Compound  Case  Theory  Result
gaseous HfF4(NH3)  -  PBE0-D3(BJ)  Hf-F bond distance, center to ligand 1.911 Å; Hf-N bond distance, center to ligand 2.424 Å; IAO partial charge of the central Hf atom 1.91 e; atoms-in-molecules (AIM) charge of the central Hf atom 2.82 e
gaseous HfF3(NH2)⁺  doublet, cation of: amidotrifluorohafnium  ωB97X-D3(BJ)  Hf–F distance (center to ligand) 1.870 Å; Hf–N interatomic distance 2.286 Å; smallest F–Hf–F bond angle 114 deg; θ$_{max}$(F–Hf–F) 115 deg; smallest angle between Hf–F and Hf–N bonds at the same Hf atom 103 deg; θ$_{max}$(F–Hf–N) 104 deg